First-principles data

monoclinic InAl$_3$Ga$_2$N$_6$ (space group Cm), +3% (001) biaxial strain | PBEsol (remark: without LO-TO splitting) | highest Γ-point phonon frequency: 689 1/cm
Ba2AuP (space group Fm-3m), -0.75% biaxial strain in the (111) plane | r2SCAN | total energy per atom referenced to zero strain: 0.752 meV per atom | average in-plane normal stress (+ tensile, − compressive): -0.528 GPa
Na2Ti2O5 (space group C2/m) | HSE06 | calculated energy gap: 4.87 eV
tetragonal MnCo$_2$Pd (space group P4mm) | r2SCAN+rVV10 | average volume per atom: 12.7 Å³ per atom
trigonal HfMoS$_3$Te (space group P3m1), at a pressure of 2 GPa | PBEsol+DMFT | largest lasting magnetic moment of any d shell in the paramagnetic regime: 0.032 μ_B | maximum short-time (τ = 0) d-shell moment: 1.744 μ_B | quasiparticle mass renormalization: 1.021
trigonal InGeSbS (space group P3m1) | PBEsol+D3(BJ) | calculated energy gap: 0.40 eV
monoclinic Ti$_2$PSe$_2$ (space group C2/m) | r2SCAN | N(E) within ~0.4 eV of E$_F$: 0.373 states/eV per atom
InGaSe2I2 (space group Cm), +1.5% biaxial strain in the (010) plane | HSE06+D3(BJ) (remark: without LO-TO splitting) | highest Γ-point phonon frequency: 269 1/cm
tetragonal ordered Ga$_{0.8}$Al$_{0.2}$As (space group I$\bar{4}$m2) | GFN1-xTB (tight binding) | Debye temperature Θ$_D$ from the average sound velocity: 282.3 K
cubic TiTaMoRh (space group F$\bar{4}$3m) | PBEsol (remark: doubtful: two programs disagree under PBEsol) | electron-phonon resistivity at 300 K: 13.1 micro-ohm cm
orthorhombic Sc$_2$HfN$_2$ (space group Immm) | MACE-MPA-0 (machine-learned potential) | wavenumber of the lowest-lying optical phonon at the Brillouin zone centre (negative if imaginary): 138.9 1/cm
orthorhombic NiZnGe (space group Pmmm) | r2SCAN | formation energy per atom: -0.07 eV per atom
tetragonal ZnBeSe$_2$ (space group I$\bar{4}$2d), [110]–[001] shear strain: +3% | HSE06 | calculated direct band gap: 3.513 eV
BaCaZn2Ge2 (space group P-3m1) | PBEsol | wavenumber of the lowest-lying optical phonon at the Brillouin zone centre (negative if imaginary): 56.38 1/cm
tetragonal Nb$_3$Ru$_4$Ag (space group I4/mmm) | SevenNet-0 (machine-learned potential) | Voigt–Reuss–Hill shear modulus: 29.01 GPa | polycrystalline Young's modulus (Hill): 82.79 GPa | second-order elastic constant C$_{11}$: 237.3 GPa | second-order elastic constant C$_{12}$: 154.5 GPa | second-order elastic constant C$_{13}$: 174.4 GPa | second-order elastic constant C$_{33}$: 218.6 GPa
rhombohedral Ba$_2$Li$_3$Ge (space group R$\bar{3}$m) | PBEsol | calculated density: 3.767 g/cc | average nearest-neighbor distance: 3.214 Å | a: 6.105 Å | cell parameter along the c axis: 15.08 Å | average distance from the Li site to its 6 nearest neighbors: 3.058 Å
tetragonal Zr$_2$TiSn (space group P4/mmm) | OFR2 (remark: doubtful: the cell and its end members may not have kept one structure) | alloy formation enthalpy from the Pm$\bar{3}$m parent compounds Ti$_3$Sn and Zr$_3$Sn: 19.04 meV per atom
monoclinic LaSc$_2$Br$_3$At$_6$ (space group Cm) | HSE06+D3(BJ) (remark: without LO-TO splitting) | highest Γ-point phonon frequency: 247 1/cm
monoclinic Au$_3$CuAg$_2$ (space group C2/m), +1.5% uniaxial strain parallel to [010] | PET-MAD-S 1.6 (machine-learned potential) | wavenumber of the lowest-lying optical phonon at the Brillouin zone centre (negative if imaginary): 61.72 1/cm
rhombohedral V$_4$Cr (space group R$\bar{3}$m), [11$\bar{2}$0]–[0001] shear strain: +0.75% | r2SCAN | average nearest-neighbor distance: 2.508 Å | d$_{min}$(V–first shell): 2.495 Å | maximum distance from V to its first-shell neighbors: 2.940 Å
MoSn2 (space group I4/mcm) | LDA | N(E) within ~0.2 eV of E$_F$: 0.478 states/eV per atom
Ca6SeSTe4 (space group C2/m) | PET-MAD-S 1.6 (machine-learned potential) (remark: without LO-TO splitting) | highest Γ-point phonon frequency: 248 1/cm
cubic Mg$_4$Te$_3$O (space group P$\bar{4}$3m) | HSE06 | second-order elastic constant C$_{44}$: 20.93 GPa | ν$_{VRH}$: 0.341 | polycrystalline longitudinal sound velocity: 4.302 km s⁻¹ | transverse sound velocity v$_t$ of the polycrystalline aggregate: 2.112 km s⁻¹ | Debye temperature Θ$_D$ from the average sound velocity: 237.7 K
hexagonal Mg$_2$NiAl$_3$ (space group P6$_3$/mmc) | r2SCAN+rVV10 | average volume per atom: 16.0 Å³ per atom
rhombohedral AlGaAsSb (space group R3m) | PBEsol | Voigt–Reuss–Hill shear modulus: 32.49 GPa | polycrystalline Young's modulus (Hill): 82.14 GPa | second-order elastic constant C$_{11}$: 103.5 GPa | second-order elastic constant C$_{12}$: 35.62 GPa | second-order elastic constant C$_{13}$: 31.34 GPa | second-order elastic constant C$_{33}$: 119.4 GPa
tetragonal Cu$_2$Co$_2$PtNi (space group P4/mmm), +1% (001) biaxial strain | EAM (force field) (remark: without LO-TO splitting) | highest Γ-point phonon frequency: 284 1/cm
rhombohedral PbAs$_2$S$_4$ (space group R$\bar{3}$m) | r2SCAN+rVV10+SOC | calculated direct band gap: 1.009 eV
cubic LiAl$_2$ (space group Fm$\bar{3}$m) | PBEsol | formation energy per atom: 0.22 eV per atom
Ta2CoAl3 (space group R-3m), +0.5% uniaxial strain along [11-20] | EAM (force field) (remark: doubtful: it relaxed to a cell whose proportions differ from the given one's by over 8%) | total energy per atom referenced to zero strain: 0.119 meV per atom | σ$_{uniaxial}$ (tensile > 0): 0.482 GPa
orthorhombic Pd$_5$Mn (space group Cmmm) | SevenNet-l3i5 (machine-learned potential) | Voigt–Reuss–Hill shear modulus: 58.80 GPa | polycrystalline Young's modulus (Hill): 154.0 GPa | ν$_{VRH}$: 0.310 | polycrystalline longitudinal sound velocity: 4.463 km s⁻¹ | transverse sound velocity v$_t$ of the polycrystalline aggregate: 2.343 km s⁻¹ | Debye temperature Θ$_D$ from the average sound velocity: 315.2 K
orthorhombic La$_3$ScS$_4$ (space group Cmmm), lattice parameters set to La$_3$YS$_4$ values | MS-B86bl | N(E) within ~0.2 eV of E$_F$: 0.558 states/eV per atom
AgIn3Ga2S4Se4 (space group P-4) | PET-OMat-S (machine-learned potential) | Voigt–Reuss–Hill shear modulus: 15.69 GPa | polycrystalline Young's modulus (Hill): 40.02 GPa | maximum zone-centre phonon frequency ω$_{max}$ of the modelled cell: 312.2 1/cm | alloy formation enthalpy from the P$\bar{4}$2m parent compounds AgIn$_5$S$_4$Se$_4$ and AgGa$_5$S$_4$Se$_4$: 1.306 meV per atom | ν$_{VRH}$: 0.276 | polycrystalline longitudinal sound velocity: 3.319 km s⁻¹